Simulation summary

Within transition-state theory on rev-vdW-DF2//r2SCAN+rVV10 (no better than guessing on published processes), the initial uptake of tetrakis(dimethylamido)hafnium after the inhibitor bis(dimethylamino)dimethylsilane (100 Pa; a layer with a one-molecule gap in each cell wherever it stays) on bare TiN(100) versus amorphous HfO2 with 6.7 OH per nm² (precursor partial pressure 10 Pa) (remark: this method missed its lab check on sticking probabilities; first steps on ideal surfaces, not a film's selectivity; one patch of a glass that a learned potential made; this approach missed its lab check on selectivity; uptake on HfO2 may be too high; uptake on TiN(100) may be too high) is found to have a log10 of the uptake rate on TiN(100) over that on HfO2 (150 °C) of 0.0, a log10 of the uptake rate on TiN(100) over that on HfO2 (250 °C) of 0.0 and a log10 of the uptake rate on TiN(100) over that on HfO2 (350 °C) of 0.2.